the second transition state in the aqueous cleavage of the Ti-O bond of Ti(OH)3-OTi(OH)3 (a cluster model of TiO2) by HF, 3 further explicit waters, etchant at 1 mol/L, a path on which the metal first binds the new group; at this point: Ti-O breaks by ωB97M-V/SMD//B3LYP-D4 → Ti-O Wiberg bond order (bond to the leaving group) 0.07, intrinsic atomic orbital charge on the central Ti 1.42 e, intrinsic atomic orbital charge on the leaving O -0.70 e
wurtzite BeO (P63mc), B on Be's site next to interstitial H, charge -4, C1 symmetry, local vibrational mode: the highest of 2, mainly a stretch of B-H by RPBE at r²SCAN's lattice (remark: the structure may be metastable in r2SCAN) → harmonic wavenumber 2834 cm-1
B substituting for Si at the coincidence interface of tetragonal WSi2(110) with N-terminated TiN(111), one solute atom per 0.71 nm², matched at 4:9 surface cells, rotated by 0.2°, TiN strained by 1.2% and 0.4% by DFT-r2SCAN (remark: this method missed its lab check; an idealized interface, with no sites tried inside the TiN; the fracture surfaces are metastable) → Rice-Wang change in the work of separation per solute atom (negative if embrittling) (solute on the TiN fracture surface) -0.38 eV, change in the work of separation per area (solute on the TiN fracture surface) -0.09 J/m²
V_O near the interface of SiO2 on Si0.75Ge0.25(110), Si0.75Ge0.25 lattice-matched in plane to Si, z = 3.4 Å into a-SiO2 (z = 0 at interface 2), bonding neighbors: 2 Si by HISS (remark: one site in one model; a metastable level in HSE06; the carrier is trapped on other atoms nearby; its rebonding leaves an atom further out short of a bond; the same calculation in HSE06 missed its lab check) → transition level above valence band of Si0.75Ge0.25 (+2/+1) 0.26 eV
gaseous CuCl(thf), name: chloro(tetrahydrofuran)copper by binary-encounter-Bethe (BEB) theory on G0W0 levels//ωB97X-D3(BJ) (remark: not checked against measurements) → total electron-impact ionization cross section at 10 eV 0.251 Å², total electron-impact ionization cross section at 12 eV 0.942 Å², total electron-impact ionization cross section at 15 eV 2.48 Å², total electron-impact ionization cross section at 20 eV 5.81 Å², total electron-impact ionization cross section at 30 eV 11.4 Å², total electron-impact ionization cross section at 50 eV 16.7 Å²
bare Si(100), with buckled dimers (p(2×2)), reaction CoCp2 → Co(C5H5)* + C5H5* (dissociative adsorption), 1.18 nm² cell by rev-vdW-DF2//r²SCAN+rVV10 (remark: r2SCAN+rVV10 missed its lab check on barriers; a lower path may exist; its electronic state is in doubt; the saddle covers only part of the step) → activation barrier (from the adsorbed state) 1.16 eV, transition-state energy (relative to the separated reactants) -0.99 eV
the reaction SiH2I2* → SiH2I* + I* on Ru/Si-terminated CsCl-type RuSi(110) precovered with 5.1 I per nm², 0.97 nm² cell by harmonic transition-state theory on r²SCAN+rVV10//rev-vdW-DF2 (remark: the same calculation in rev-vdW-DF2 missed its lab check on clean surfaces' barriers; the barrier may be too low, as DFT didn't follow the whole path) → log10 of the forward rate constant in s⁻¹ (200 °C) 4.1, log10 of the forward rate constant in s⁻¹ (300 °C) 5.5, log10 of the forward rate constant in s⁻¹ (400 °C) 6.5, log10 of the backward rate constant in s⁻¹ (300 °C, per site at unit coverages) 2.5, log10 of the reaction probability per collision from the gas (300 °C, if the layer doesn't block it) -7.2
reconstructed a-SiO2 surface with OH, further modified with 4.1 HF per nm², recoil ejection of H2O from the surface, 0 K, 1.45 nm² cell, one trajectory, 1.048 eV kick of H2O as one unit along the outward surface normal, not covalently bound, H outermost by r²SCAN molecular dynamics (remark: may be off, as the trajectory didn't conserve energy well; a learned potential made the glass) → kinetic energy of the H2O along the normal (at 16.3 fs) 0.93 eV, kinetic energy of the H2O along the normal (at 32.8 fs) 0.77 eV, kinetic energy of the H2O along the normal (at 50.8 fs) 0.63 eV, kinetic energy of the H2O along the normal (at 70.3 fs) 0.52 eV, kinetic energy of the H2O along the normal (at 92.8 fs) 0.42 eV, kinetic energy of the H2O along the normal (at 118.3 fs) 0.35 eV
monoclinic ZrO2 (P21/c), N on O's site next to Y on Zr's site, charge -1, spin 1/2, on the O site with 4 Zr at a mean 2.21 Å, about C1 symmetry, nucleus: O with 3 Zr at 2.13 to 2.24 Å and 1 Y at 2.29 Å, 2.81 Å from the atom with the most spin by PBEsol on HSE06 geometries (remark: this charge is never the stable one) → isotropic ¹⁷O hyperfine coupling a -3.54 MHz, axial ¹⁷O hyperfine coupling b (A∥ = a + 2b) -4.90 MHz, quadrupole coupling eQVzz/h of ¹⁷O 1.08 MHz, net spin on the atom (in its Voronoi cell) 0.029 electrons
indium on the hafnium site near the interface of a-HfO2 on a-In2O3, z = 5.4 Å into a-HfO2 (z = 0 at interface 1), bonding neighbors: 7 O by DFT-HSE06 (remark: one site in one model) → net spin moment (charge state -1) 0.00 μB, length of the In atom's shortest bond, to O (charge state -1) 2.178 Å, intrinsic atomic orbital (IAO) charge of the In atom (charge state -1) 1.18 e
NiSi2 (No. 225), Li interstitial by PBEsol on r²SCAN geometries (remark: not checked against measurements) → solution energy (against bulk Li) 0.49 eV
gaseous SiH2(NEt2), name: (diethylamido)dihydridosilicon by G0W0@ωB97X-D3(BJ)//ωB97X-D3(BJ) (remark: not checked against measurements) → binding energy of occupied level 13 (counted from the highest, with levels of like energy grouped) 14.7 eV, binding energy of occupied level 14 (counted from the highest, with levels of like energy grouped) 15.8 eV, binding energy of occupied level 15 (counted from the highest, with levels of like energy grouped) 16.3 eV, binding energy of occupied level 16 (counted from the highest, with levels of like energy grouped) 17.7 eV, binding energy of occupied level 17 (counted from the highest, with levels of like energy grouped) 19.4 eV, binding energy of occupied level 18 (counted from the highest, with levels of like energy grouped) 21.2 eV
c-BN, Ti replacing B, charge 0, spin 1/2, about D2d symmetry, nucleus: B with 4 N at 1.53 to 1.58 Å, 2.61 Å from the atom with the most spin, mean of 4 alike by r²SCAN on HSE06 geometries (remark: in a test radical the isotropic part was over 25% off the all-electron value) → isotropic ¹¹B hyperfine coupling a -0.11 MHz, axial ¹¹B hyperfine coupling b (A∥ = a + 2b) 1.23 MHz
SiC (No. 216), compressive loading in the [111] direction, uniaxial stress state by DFT-r2SCAN → volume change (at 12% compressive strain) -9.0 %, volume change (at 14% compressive strain) -10.3 %, volume change (at 16% compressive strain) -11.5 %, volume change (at 18% compressive strain) -12.6 %, volume change (at 20% compressive strain) -13.6 %, volume change (at 22% compressive strain) -14.6 %
amorphous InGaZnO_x (In/Ga/Zn molar ratio 1/3/6), Zn atom (bonded to 4 O at 1.97 to 2.09 Å), quenched sample no. 8, free of defects by DFT-r2SCAN (remark: such values missed their lab check; a learned potential made the glass) → quadrupole coupling C_Q of ⁶⁷Zn 17.8 MHz, field-gradient asymmetry η 0.07
F-modified Mo(110) (3.6 F nm⁻² added to the bare surface), recoil ejection of Mo from the surface, Mo kicked along the outward surface normal with 8.331 eV, bonded by 10 Mo-Mo and 1 Mo-F bonds, 1.43 Å beneath the topmost atom, 0.84 nm² supercell, T = 0 K, single trajectory by r²SCAN molecular dynamics → kinetic energy of the Mo along the normal (at 14.27 fs) 7.14 eV, kinetic energy of the Mo along the normal (at 26.73 fs) 5.58 eV, kinetic energy of the Mo along the normal (at 43.61 fs) 4.34 eV, kinetic energy of the Mo along the normal (at 62.63 fs) 3.24 eV, kinetic energy of the Mo along the normal (at 82.24 fs) 2.34 eV, kinetic energy of the Mo along the normal (at 108.39 fs) 1.55 eV